Relaxed structures from a DFT study of B on Ga's site at the As core of the 90° Shockley partial in GaAs (F-43m)

They can include metastable forms and reference structures, such as a clean host or a free molecule. Learned potentials proposed many of the starting structures, and made any amorphous part.

The defect in the dipole's cell (As288BGa287), relaxed in r2SCAN:
576
Lattice="19.6274 -19.6999 0.0151 21.968 19.6999 -0.0305 0 0 16.0337" pbc="T T T"
As 20.432 -16.826 0.012
Ga 22.724 -15.997 0.011
As 15.672 -13.551 0.015
As 22.625 -13.539 0.008
Ga 17.995 -12.72 0.014
As 10.981 -10.255 0.023
As 17.968 -10.257 0.009
Ga 20.289 -9.437 0.006
As 20.329 -6.977 0.005
As 27.211 -6.99 -0.001
Ga 22.647 -6.152 0.001
Ga 29.515 -6.203 0.018
Ga 8.593 -6.116 0.018
Ga 15.706 -6.141 0
As 8.499 -3.66 0.017
As 22.776 -3.69 -0.001
As 29.599 -3.75 0.024
Ga 3.8 -2.865 0.014
Ga 18.197 -2.868 -0.001
As 18.539 -0.423 -0.001
Ga 1.102 0.416 0.024
As 35.433 2.764 0.039
As 21.141 2.875 -0.006
Ga 16.641 3.748 -0.003
Ga 23.471 3.711 -0.008
Ga 37.74 3.685 -0.001
As 30.6 6.105 0.033
As 16.71 6.184 0.003
As 23.58 6.166 -0.004
Ga 19 6.996 -0.005
Ga 25.909 6.979 0.002
Ga 32.939 6.954 0.003
As 12.133 9.408 -0.016
As 19.018 9.444 0
As 25.944 9.44 -0.002
Ga 14.429 10.193 0.021
Ga 21.316 10.267 -0.007
Ga 28.27 10.263 0.011
As 21.273 12.721 -0.011
As 28.242 12.727 -0.006
Ga 16.654 13.523 0.037
Ga 23.575 13.544 -0.011
As 23.461 15.999 -0.021
Ga 18.762 16.796 0.04
As 3.443 -0.414 0.08
Ga 7.907 0.396 0.058
Ga 30.583 3.62 0.088
As 14.403 12.63 0.058
As 36.077 -3.717 0.229
Ga 31.919 -3.038 0.222
Ga 13.89 0.615 0.268
As 32.479 -0.671 0.753
Ga 11.645 0.605 1.301
As 34.779 -0.892 1.781
Ga 12.179 -6.051 1.944
As 12.242 -3.569 1.852
As 28.815 -0.472 1.941
Ga 24.335 0.429 1.931
As 10.97 2.927 1.893
Ga 8.712 7.021 1.943
As 16.986 -16.82 2.017
Ga 19.29 -15.985 2.018
As 19.171 -13.534 2.014
As 26.053 -13.5 1.988
Ga 14.47 -12.75 2.019
Ga 21.477 -12.715 2.01
As 14.467 -10.266 2.011
As 21.443 -10.259 2.007
As 28.324 -10.243 1.986
Ga 30.636 -9.482 1.998
Ga 9.817 -9.389 2.031
Ga 16.802 -9.436 2.015
Ga 23.745 -9.431 2.005
As 16.844 -6.967 2.019
As 23.777 -6.978 2.003
As 30.647 -7.043 2.004
As 9.828 -6.897 2.018
Ga 19.182 -6.153 2.011
Ga 26.083 -6.172 1.998
As 5.016 -3.669 2.028
As 19.314 -3.692 2.015
As 26.185 -3.714 1.995
B 35.052 -3.037 1.994
Ga 21.652 -2.856 2
Ga 28.49 -2.928 2.007
Ga 14.688 -2.81 1.978
As 21.979 -0.407 1.983
Ga 17.504 0.41 2.03
Ga 39.275 0.431 1.978
As 4.241 2.874 2
As 17.717 2.868 2.002
As 24.636 2.876 1.986
Ga 34.145 3.568 2.016
Ga 20.018 3.703 2.002
Ga 27.007 3.674 1.998
Ga 6.496 3.757 1.96
Ga 13.212 3.816 1.967
As 27.086 6.143 2.001
As 34.1 6.068 1.999
As 13.27 6.235 1.999
As 20.125 6.159 2.001
Ga 29.435 6.946 2.043
Ga 15.574 6.979 2.008
Ga 22.433 6.99 2.002
As 15.579 9.415 2.022
As 22.468 9.448 2
As 29.461 9.433 2.016
Ga 17.866 10.24 2.007
Ga 24.783 10.273 2.001
As 17.826 12.687 2.005
As 24.755 12.734 1.996
Ga 20.11 13.522 1.996
Ga 27.074 13.571 2.002
As 20 15.972 1.984
Ga 22.278 16.817 1.981
As 21.957 19.273 1.989
Ga 32.944 -6.266 2.106
Ga 7.34 -2.793 2.065
As 15.214 -0.4 2.059
Ga 4.646 0.424 2.066
As 31.704 2.768 2.138
As 33.1 -3.811 2.198
As 7.029 -0.339 2.203
Ga 31.066 0.386 2.455
As 11.756 -0.363 3.633
As 36.088 -3.668 3.779
Ga 11.191 -2.752 3.913
As 38.082 -0.426 3.921
Ga 35.694 0.347 3.864
Ga 27.665 0.405 3.897
Ga 9.859 3.799 3.922
As 9.847 6.232 3.94
Ga 18.768 16.818 3.924
As 20.441 -16.823 4.021
Ga 22.734 -15.994 4.022
As 15.671 -13.557 4.017
As 22.622 -13.542 4.014
Ga 17.996 -12.725 4.016
Ga 24.914 -12.719 4.006
As 10.982 -10.264 4.029
As 17.971 -10.264 4.014
As 24.873 -10.271 4.005
Ga 27.17 -9.472 3.993
Ga 13.306 -9.389 4.006
Ga 20.292 -9.443 4.011
As 20.333 -6.984 4.009
As 27.176 -7.037 3.999
As 13.325 -6.899 3.984
Ga 29.486 -6.324 4.002
Ga 22.647 -6.152 4.005
Ga 15.684 -6.11 4.02
Ga 8.671 -6.001 4.029
As 29.54 -3.908 3.965
As 22.774 -3.696 4
As 15.783 -3.643 4.029
As 8.696 -3.494 4.032
Ga 3.775 -2.877 4.021
Ga 25.091 -2.874 3.994
Ga 18.167 -2.849 4.016
As 3.44 -0.421 4.019
As 25.363 -0.42 3.969
Ga 1.125 0.422 3.998
Ga 14.056 0.393 4.046
Ga 20.877 0.424 4.021
As 28.149 2.831 4.024
As 35.406 2.806 3.982
As 14.286 2.867 3.955
As 21.154 2.876 4.002
As 7.574 2.997 3.989
Ga 16.58 3.681 4
Ga 23.486 3.706 3.995
Ga 37.74 3.681 3.977
As 16.68 6.137 4.01
As 23.594 6.168 4.001
Ga 32.94 6.942 4.012
Ga 12.136 7.016 3.999
Ga 18.977 6.966 4.006
Ga 25.924 6.991 4.003
As 12.13 9.445 4.006
As 19.005 9.42 4.006
As 25.966 9.461 4.002
Ga 14.439 10.189 4.034
Ga 21.304 10.253 4.004
Ga 28.299 10.303 4.012
As 21.264 12.708 4
As 28.302 12.787 4.001
Ga 23.565 13.533 3.996
Ga 16.65 13.555 3.962
As 23.443 15.987 3.988
As 18.529 -0.405 4.074
Ga 30.567 3.61 4.133
As 30.595 6.097 4.074
As 14.422 12.618 4.077
Ga 31.767 -3.033 4.185
Ga 8.069 0.606 4.289
As 31.183 -0.642 4.764
Ga 10.308 0.596 5.327
As 28.877 -0.624 5.753
Ga 35.07 -2.94 5.931
As 34.78 -0.477 5.938
Ga 39.25 0.423 5.936
As 10.94 2.921 5.904
As 19.94 15.993 5.95
As 16.955 -16.824 6.018
Ga 19.27 -15.996 6.021
As 19.161 -13.541 6.023
As 26.044 -13.505 6.024
Ga 14.509 -12.706 6.02
Ga 21.471 -12.723 6.02
As 21.436 -10.266 6.017
As 28.31 -10.261 5.999
As 14.486 -10.237 6.007
Ga 30.61 -9.485 6.027
Ga 9.818 -9.394 6.032
Ga 16.818 -9.425 6.015
Ga 23.738 -9.442 6.007
As 30.605 -7.055 6.034
As 16.859 -6.965 6.01
As 23.766 -6.991 6.009
As 9.827 -6.902 6.031
Ga 19.193 -6.151 6.012
Ga 26.073 -6.201 6.004
Ga 12.175 -6.053 6.009
As 26.167 -3.755 5.995
As 4.989 -3.7 6.017
As 19.326 -3.696 6.007
As 12.229 -3.566 6.007
Ga 28.476 -3.032 5.956
Ga 21.663 -2.861 6.006
Ga 7.299 -2.813 6.016
As 21.997 -0.413 6.016
Ga 24.317 0.44 5.994
As 4.234 2.876 6.015
As 17.697 2.865 6.01
As 24.621 2.886 6.008
Ga 13.231 3.711 5.968
Ga 20.012 3.692 6.004
Ga 26.976 3.701 6.002
Ga 34.239 3.671 6.03
Ga 6.499 3.754 6.019
As 34.158 6.139 6.009
As 13.256 6.162 5.988
As 20.12 6.153 6.009
As 27.076 6.162 6.015
Ga 8.709 6.999 5.961
Ga 15.554 6.958 6.015
Ga 22.431 6.98 6.005
As 15.571 9.402 6.035
As 22.463 9.438 6.007
As 29.455 9.451 6.025
Ga 17.851 10.258 5.992
Ga 24.778 10.26 6.006
As 17.805 12.718 5.969
As 24.742 12.719 6.001
Ga 20.095 13.539 5.992
Ga 27.06 13.547 5.999
Ga 22.239 16.825 5.97
As 21.968 19.288 5.966
Ga 32.898 -6.293 6.088
Ga 14.643 -2.782 6.056
As 6.747 -0.403 6.095
Ga 4.467 0.412 6.057
Ga 17.329 0.419 6.07
Ga 29.42 6.974 6.051
As 32.872 -3.861 6.162
As 14.935 -0.332 6.196
As 31.906 2.826 6.154
Ga 32.556 0.449 6.461
As 10.196 -0.39 7.637
Ga 10.81 -2.777 7.914
As 25.521 -0.42 7.933
Ga 27.914 0.416 7.893
Ga 35.934 0.39 7.892
Ga 9.872 3.767 7.924
As 20.428 -16.826 8.028
Ga 22.721 -15.998 8.028
As 15.681 -13.531 8.03
As 22.623 -13.54 8.024
Ga 18.003 -12.709 8.03
Ga 24.906 -12.681 8.016
As 10.983 -10.257 8.039
As 17.973 -10.249 8.025
As 24.88 -10.237 8.015
Ga 13.316 -9.417 8.016
Ga 20.294 -9.433 8.022
Ga 27.184 -9.44 8.003
As 20.332 -6.973 8.021
As 27.206 -6.991 8.013
As 13.357 -6.944 7.991
Ga 22.651 -6.15 8.015
Ga 29.509 -6.203 8.032
Ga 8.591 -6.118 8.037
Ga 15.707 -6.14 8.017
As 36.21 -3.781 7.962
As 8.496 -3.661 8.037
As 15.838 -3.684 8.011
As 22.785 -3.69 8.01
As 29.574 -3.745 8.021
Ga 3.784 -2.867 8.026
Ga 18.199 -2.867 8.016
Ga 25.11 -2.864 7.995
As 18.541 -0.422 8.016
As 38.226 -0.437 7.971
Ga 1.1 0.415 8.04
Ga 20.861 0.426 7.999
As 35.446 2.824 8.024
As 7.628 2.876 7.999
As 21.141 2.878 8.013
As 28.188 2.857 7.982
As 14.36 2.999 8.005
Ga 23.472 3.712 8.01
Ga 37.757 3.711 8.008
Ga 16.642 3.752 8.014
As 9.84 6.201 7.96
As 16.709 6.188 8.019
As 23.579 6.167 8.016
Ga 12.137 6.976 7.99
Ga 18.995 7.011 8.008
Ga 25.909 6.98 8.021
Ga 32.942 6.952 8.017
As 12.131 9.407 8.001
As 25.942 9.441 8.018
As 19.006 9.464 8.006
Ga 14.426 10.204 8.039
Ga 21.308 10.275 8.007
Ga 28.269 10.262 8.03
As 21.261 12.729 8
As 28.24 12.726 8.014
Ga 16.68 13.479 7.995
Ga 23.566 13.549 8.001
As 23.437 16.003 7.983
Ga 18.833 16.797 7.988
As 3.439 -0.416 8.095
Ga 7.905 0.394 8.076
Ga 30.587 3.622 8.106
As 30.602 6.106 8.05
As 14.402 12.643 8.08
Ga 31.881 -3.013 8.223
Ga 13.89 0.616 8.284
As 32.435 -0.625 8.74
Ga 11.645 0.605 9.318
As 34.724 -0.615 9.766
As 12.242 -3.569 9.868
Ga 24.337 0.426 9.945
As 10.97 2.927 9.91
As 16.98 -16.816 10.033
Ga 19.286 -15.985 10.035
As 19.171 -13.533 10.031
As 26.044 -13.509 10.004
Ga 14.474 -12.744 10.036
Ga 21.477 -12.715 10.027
As 14.469 -10.262 10.028
As 21.442 -10.26 10.024
As 28.304 -10.262 10.003
Ga 30.613 -9.514 10.015
Ga 9.819 -9.394 10.049
Ga 16.805 -9.432 10.032
Ga 23.744 -9.433 10.022
As 30.605 -7.086 10.021
As 16.846 -6.964 10.035
As 23.774 -6.98 10.02
As 9.828 -6.901 10.035
Ga 19.185 -6.151 10.027
Ga 26.079 -6.176 10.014
Ga 12.179 -6.052 9.961
As 4.999 -3.669 10.044
As 19.32 -3.691 10.031
As 26.177 -3.718 10.01
Ga 35.104 -3.034 10.022
Ga 21.661 -2.857 10.014
Ga 28.479 -2.933 10.023
Ga 14.688 -2.809 9.995
As 28.801 -0.475 9.965
As 21.982 -0.407 9.998
Ga 17.505 0.412 10.046
Ga 39.27 0.432 9.992
As 4.234 2.869 10.017
As 17.717 2.871 10.019
As 24.639 2.874 10.003
Ga 34.157 3.571 10.032
Ga 6.49 3.749 9.977
Ga 20.016 3.713 10.018
Ga 27.011 3.671 10.014
Ga 13.212 3.816 9.984
As 27.088 6.14 10.018
As 34.104 6.071 10.016
As 13.269 6.235 10.015
As 20.119 6.173 10.017
Ga 8.702 7.006 9.96
Ga 15.572 6.984 10.024
Ga 22.429 6.997 10.018
As 15.577 9.42 10.038
As 29.462 9.431 10.034
As 22.459 9.456 10.017
Ga 17.861 10.255 10.022
Ga 24.776 10.278 10.018
As 17.816 12.703 10.02
As 24.744 12.739 10.013
Ga 20.103 13.528 10.012
Ga 27.065 13.571 10.019
As 19.983 15.98 10.001
Ga 22.264 16.816 9.999
As 21.952 19.274 10.005
Ga 32.889 -6.307 10.127
Ga 7.328 -2.795 10.082
As 15.214 -0.399 10.075
Ga 4.641 0.42 10.083
Ga 29.437 6.944 10.062
As 32.856 -3.876 10.246
As 7.024 -0.341 10.22
As 31.711 2.772 10.159
Ga 31.043 0.396 10.475
As 11.757 -0.363 11.649
Ga 11.19 -2.752 11.928
As 38.074 -0.433 11.933
Ga 27.654 0.403 11.92
Ga 35.698 0.41 11.906
Ga 9.857 3.796 11.939
As 20.436 -16.825 12.039
Ga 22.729 -15.997 12.04
As 15.676 -13.546 12.036
As 22.618 -13.546 12.032
Ga 18 -12.719 12.033
Ga 24.909 -12.724 12.024
As 10.984 -10.269 12.048
As 17.974 -10.26 12.031
As 24.866 -10.277 12.024
Ga 27.161 -9.481 12.013
Ga 13.306 -9.39 12.025
Ga 20.294 -9.441 12.028
As 20.334 -6.983 12.027
As 27.161 -7.046 12.019
As 13.326 -6.9 12.001
Ga 29.47 -6.337 12.024
Ga 22.648 -6.153 12.023
Ga 15.684 -6.11 12.037
Ga 8.669 -6.003 12.044
As 29.468 -3.921 12.012
As 22.775 -3.697 12.02
As 15.785 -3.643 12.045
As 8.692 -3.495 12.046
Ga 3.758 -2.88 12.043
Ga 25.092 -2.876 12.016
Ga 18.17 -2.849 12.031
As 3.435 -0.423 12.037
As 25.356 -0.422 11.989
Ga 1.12 0.419 12.015
Ga 20.878 0.425 12.035
As 28.15 2.828 12.043
As 14.286 2.868 11.972
As 21.154 2.879 12.016
As 35.415 2.85 12.023
As 7.573 2.994 12.006
Ga 16.58 3.684 12.017
Ga 23.486 3.707 12.01
Ga 37.752 3.696 12.001
As 16.68 6.14 12.026
As 9.845 6.228 11.956
As 23.592 6.169 12.014
Ga 32.944 6.934 12.034
Ga 12.135 7.012 12.017
Ga 18.972 6.98 12.025
Ga 25.923 6.992 12.017
As 12.126 9.439 12.023
As 18.995 9.438 12.032
As 25.964 9.462 12.016
Ga 21.296 10.26 12.024
Ga 28.297 10.303 12.027
As 21.252 12.715 12.022
As 28.299 12.787 12.015
Ga 16.679 13.494 12.041
Ga 23.556 13.537 12.017
As 23.42 15.99 12.018
Ga 18.834 16.813 12.007
As 36.217 -3.759 12.086
As 18.53 -0.405 12.089
Ga 14.056 0.394 12.062
As 30.598 6.093 12.095
Ga 14.434 10.191 12.05
As 14.419 12.619 12.09
Ga 31.674 -3.04 12.247
Ga 30.572 3.605 12.157
Ga 8.067 0.604 12.305
As 31.169 -0.639 12.795
Ga 10.308 0.595 13.342
As 28.864 -0.622 13.779
Ga 39.245 0.418 13.946
As 10.94 2.919 13.921
As 16.954 -16.829 14.041
Ga 19.268 -15.999 14.042
As 19.16 -13.543 14.041
As 26.043 -13.507 14.041
Ga 14.507 -12.71 14.041
Ga 21.469 -12.725 14.039
As 21.434 -10.268 14.036
As 28.308 -10.264 14.016
As 14.485 -10.241 14.026
Ga 30.609 -9.489 14.043
Ga 9.818 -9.394 14.049
Ga 16.817 -9.427 14.034
Ga 23.736 -9.444 14.027
As 16.858 -6.966 14.027
As 23.763 -6.993 14.029
As 9.827 -6.903 14.046
Ga 19.192 -6.152 14.029
Ga 26.069 -6.202 14.027
Ga 12.175 -6.053 14.025
As 26.151 -3.755 14.031
As 4.989 -3.699 14.032
As 19.325 -3.697 14.024
As 12.229 -3.566 14.021
Ga 28.456 -3.028 14.009
Ga 21.662 -2.862 14.024
Ga 7.299 -2.813 14.03
As 34.788 -0.491 13.955
As 21.994 -0.413 14.032
Ga 24.312 0.44 14.013
As 4.233 2.875 14.031
As 17.696 2.865 14.026
As 24.62 2.886 14.023
Ga 13.231 3.71 13.985
Ga 20.012 3.692 14.018
Ga 26.975 3.702 14.017
Ga 6.498 3.753 14.035
As 34.158 6.13 14.039
As 13.256 6.161 14.006
As 20.119 6.153 14.023
As 27.075 6.163 14.03
Ga 8.708 6.997 13.978
Ga 15.554 6.956 14.031
Ga 22.431 6.98 14.019
As 22.463 9.438 14.021
As 29.455 9.451 14.04
Ga 17.851 10.254 14.043
Ga 24.778 10.26 14.021
As 24.742 12.718 14.016
Ga 20.096 13.538 14.027
Ga 27.06 13.547 14.014
As 19.939 15.992 14.048
Ga 22.239 16.824 14.029
As 21.966 19.286 13.986
As 30.602 -7.06 14.051
Ga 32.896 -6.3 14.103
Ga 35.069 -2.949 14.117
Ga 14.644 -2.782 14.072
As 6.747 -0.403 14.112
Ga 4.466 0.412 14.073
Ga 17.329 0.418 14.086
Ga 34.237 3.659 14.079
Ga 29.419 6.974 14.068
As 15.571 9.399 14.051
As 17.808 12.713 14.059
As 32.861 -3.869 14.175
As 14.935 -0.332 14.213
As 31.907 2.804 14.183
Ga 32.573 0.423 14.501
As 10.197 -0.39 15.653
Ga 10.813 -2.777 15.929
Ga 27.909 0.42 15.912
Ga 9.873 3.768 15.942
Ga 24.908 -12.679 16.033
As 24.883 -10.235 16.033
Ga 13.315 -9.418 16.033
Ga 27.188 -9.437 16.021
As 13.356 -6.944 16.008
As 15.836 -3.684 16.028
Ga 25.097 -2.861 16.025
As 25.516 -0.418 15.954
As 38.234 -0.441 15.99
Ga 35.923 0.309 15.954
Ga 20.859 0.425 16.016
As 7.629 2.877 16.016
As 28.183 2.86 16
As 14.36 2.997 16.022
As 9.841 6.203 15.977
Ga 12.137 6.977 16.008
